PET-MAD-S 1.6 (machine-learned potential) predicts that α-LiAlO2 (R-3m) (-2.4% biaxial strain in the (0001) plane) has an energy relative to the unstrained structure of 15.30 meV per atom and an average of the two in-plane principal stresses (tension taken as positive) of -13.48 GPa. GGA-PBE gives GaAlN2 (Pmn21) a Hill-averaged shear modulus G<sub>H</sub> of 111.8 GPa, a Young's modulus (Voigt–Reuss–Hill average) of 278.8 GPa, a Hill-averaged Poisson ratio of 0.246, an empirical-model Hv of 16.88 GPa and a longitudinal wave velocity of the polycrystalline aggregate of 8.477 km/s. revTPSS predicts that ordered In<sub>1.5</sub>Al<sub>0.5</sub>O<sub>3</sub> (R3, No. 146) has an electron effective mass of 0.20 m0. GGA-PBE gives CdZn2SeTe2 (P3m1) a calculated smallest valence-to-conduction band gap at the same k-point of 0.189 eV. DFT-LDA gives As1 Ru2 Se1 (Pmm2, No. 25) a density of states within about 0.2 eV of the Fermi energy of 0.569 states/eV per atom and an average Fermi velocity of 3.325 10⁵ m/s. rVV10 gives O1 Pb4 S1 Se1 Te1 (Pm, No. 6) an E<sub>form</sub> of -0.62 eV per atom. WC+SOC gives B2 NiAl (Pm-3m) (on the lattice of RuAl) a total magnetic moment per atom of 0.00 μB per atom. In experiments on unstrained MnRh (tetragonal CuAu (L1_0) type, P4/mmm), the ordered moment is 2.3 μB (for Mn, 77 K, neutron diffraction). GGA-PBE predicts that B2 MnRh (under biaxial strain of +2% in the (001) plane, other dimensions fixed) has a density of states within about 0.2 eV of the Fermi energy of 0.806 states/eV per atom, a spin polarisation near the Fermi level of 79.85 %, a maximum local spin moment of 3.466 μB, an energy relative to the unstrained structure of 14.87 meV per atom and an average of the two in-plane principal stresses (tension taken as positive) of 7.551 GPa. GGA-PBEsol predicts that Ta1 W1 (Cmmm, No. 65) ((100) biaxial strain, ε = -1.2%) has a lowest zone-center optical phonon frequency (negative if imaginary) of 143.9 1/cm. r²SCAN predicts that ordered Sn<sub>0.5</sub>Si<sub>0.5</sub>O<sub>2</sub> (I4<sub>1</sub>md, No. 109) has an electron effective mass of 0.30 m0. r²SCAN predicts that K1 Ni1 P1 S4 (P4<sub>2</sub>/mnm, No. 136) has a volume of 26.5 A^3/atom. GGA-PBEsol gives spinel ZnIn2O4 (Fd-3m) (+1% uniaxial strain along [110]) an energy relative to the unstrained structure of 0.569 meV per atom and a longitudinal stress in uniaxial tension (+) or compression (−) of 1.629 GPa. rev-vdW-DF2 predicts that Ge1 Sc4 Te7 (P-3m1, No. 164) has a crystallographic density D<sub>x</sub> of 5.429 g/cm³, a ⟨d<sub>NN</sub>⟩ of 2.887 Å, a cell parameter a of 4.129 Å and an average nearest-neighbor distance at the 6-coordinate Sc site of 2.942 Å. DFT-LDA predicts that Mo1 S1 Se1 (P-6m2, No. 187) (uniaxial [11-20] strain of +2%) has an electron effective mass of 0.62 m0. r2SCAN+rVV10 gives Fe6 Mn1 Pt1 (P4/mmm, No. 123) a density of states within about 0.2 eV of the Fermi energy of 0.638 states/eV per atom, a spin polarisation near the Fermi level of -61.04 % and a maximum local spin moment of 3.360 μB. revTPSS gives Pb4 S2 Se1 Te1 (P2/m, No. 10) (remark: doubtful: the gap is so narrow that the bands may be inverted) an electron effective mass of 0.13 m0.